Computed values

tetragonal MnBaO$_3$ (space group #99) was studied in r2SCAN+U, where its magnetic moment equals 0.6 μ_B/atom.

Cd(aminopyrazine)2SiF6 at −2% strain was studied in r2SCAN-D4, where its CO$_2$ binding energy equals 46.0 kJ/mol, its C$_2$H$_2$ binding energy equals 53.9 kJ/mol and its E$_b$(Xe) equals 30.3 kJ/mol.

Within r2SCAN, the hexagonal BiCuBa(0001) surface (space group #194) is found to have a γ$_{surf}$ of 0.8 J/m^2.

Y2HgSe4 (space group P2/c) was studied in r2SCAN+rVV10, where its cell volume per atom equals 29 Å^3/atom.

Within r2SCAN, the cubic TiOs$_2$Si(110) surface (space group #225) is found to have a vacuum work function of 4.6 eV.

the ZIF built from Mg nodes and linkers having Br in position 2 and N in positions 4 and 5 was studied in PBE-D4, where its static dielectric constant equals 2.43, its calculated density equals 1.16 g/cc and its LCD equals 10.7 angstrom.

the tetragonal GaCa$_2$ON(110) surface (space group #129) was studied in r2SCAN, where its vacuum work function equals 3.0 eV.

Within PBE-D3(BJ), GaPO$_4$ with the CAN topology at 290 K and 8 bar is found to have an energy relative to quartz of 10.3 kJ/mol per T.

the orthorhombic Be$_4$Zr$_3$(010) surface (space group #71) was studied in r2SCAN, where its γ$_{surf}$ equals 1.5 J/m^2.

rhombohedral Al$_3$Ba (space group #166) was studied in r2SCAN, where its magnetic moment equals 0.0 μ_B/atom.

Within PBEsol interface lineup with HSE06 bulk band edges including spin-orbit coupling, the type-B CoSi$_2$/Si interface at a doping concentration of 2 × 10²⁰ cm⁻³ is found to have an energy barrier for electrons of 0.670 eV.

Within HSE06 defect energies in mass action, InSe, doped with 10^17.5 cm⁻³ Cd, grown at 600 °C with anion share 0.6 is found to have a log₁₀(p/cm⁻³) of 16.63 and a base-10 logarithm of the compensating charge per cubic centimeter of 16.94.